a shorted capacitor of wurtzite Al0.67Sc0.33N (0001) between NbO2-ended SrNbO3(001) electrodes, 8 cation planes thick, ordered alloy with zigzag chains of the rarer cation, cubic perovskite SrNbO3 strained to fit the film, abrupt single-domain model, polarity named as it started, at the interface that the polarization points away from by r²SCAN+rVV10 (remark: not checked against measurements; the film didn't stay uniform, so its phase and any polarization are only the starting ones) -> surface density of contacts between the film's N and the electrode's Nb 6.0 per nm², minimum N(film)–Nb(electrode) interatomic distance d_min 2.00 angstrom, average N(film)–Nb(electrode) contact distance 2.04 angstrom, surface density of contacts between the film's Sc and the electrode's O 2.4 per nm², minimum Sc(film)–O(electrode) interatomic distance d_min 2.40 angstrom, average Sc(film)–O(electrode) contact distance 2.40 angstrom